Zn2NCl [Ima2] | r2SCAN+rVV10 | density 4.46 g/cm³ | energy above competing phases 45 meV/atom | cohesive energy 3.00 eV/atom
LuHg2 [I4/mmm] | r²SCAN | density 13.80 g/cm³ | cohesive energy 2.09 eV/atom | states at Fermi level 0.435 per eV per atom
ThH2Br2 [Cmcm] | optB86b-vdW | density 5.81 g/cm³ | energy above competing phases 243 meV/atom
Na2LiAuSe2 [Ibam] | r²SCAN | density 4.80 g/cm³ | energy above competing phases 20 meV/atom | cohesive energy 3.07 eV/atom
CaAg2Au3 [P6/mmm] | r²SCAN | density 11.35 g/cm³ | energy above competing phases 76 meV/atom | cohesive energy 3.36 eV/atom | states at Fermi level 0.31 per eV per atom
Ni2PdO6 [P-31m] | r2SCAN+rVV10 | density 5.78 g/cm³ | cohesive energy 4.24 eV/atom
CsTl3(TeO3)2 [P21] | r2SCAN+rVV10 | density 7.00 g/cm³ | energy above competing phases 7 meV/atom | cohesive energy 3.67 eV/atom
YbGa2 [P63/mmc] | r²SCAN | density 8.61 g/cm³ | energy above competing phases -55 meV/atom | cohesive energy 3.24 eV/atom | states at Fermi level 0.29 per eV per atom
LiMoO2(PO4) [P1] | r²SCAN | density 3.83 g/cm³ | cohesive energy 5.27 eV/atom
Li2CeP2 [P-3m1] | r²SCAN | density 3.61 g/cm³ | energy above competing phases 10 meV/atom | cohesive energy 3.93 eV/atom [measured: density = 3.41 g/cm³ (anti-Ce2O2S (La2O3) type)]
Cs3(CO3)F [R-3c] | r²SCAN | density 4.39 g/cm³ | energy above competing phases 11 meV/atom | cohesive energy 4.50 eV/atom
Sc2HfMo [Fm-3m] | PBEsol | density 7.76 g/cm³ | states at Fermi level 1.78 per eV per atom
Nb2InC MAX phase [P63/mmc] | r2SCAN+rVV10 | density 8.28 g/cm³ | energy above competing phases -49 meV/atom | cohesive energy 6.52 eV/atom | states at Fermi level 0.42 per eV per atom [measured: density = 8.3 g/cm³]
BaZn2 [P6/mmm] | r²SCAN | density 5.26 g/cm³ | energy above competing phases 30 meV/atom | cohesive energy 1.86 eV/atom | states at Fermi level 0.69 per eV per atom
Sc6Sn5 [Ibam] | r²SCAN | density 5.58 g/cm³ | energy above competing phases -6 meV/atom | cohesive energy 4.41 eV/atom | states at Fermi level 0.66 per eV per atom
Na9NS3 [Pm-3m] | r²SCAN | density 2.03 g/cm³ | energy above competing phases 92 meV/atom | cohesive energy 2.60 eV/atom